Sc6Ga2N (Fm-3m) by r2SCAN → compression modulus 86 GPa
CdZnGe₂N₄ (No. 7) by HSE06+D3 → theoretical energy band gap 2.90 eV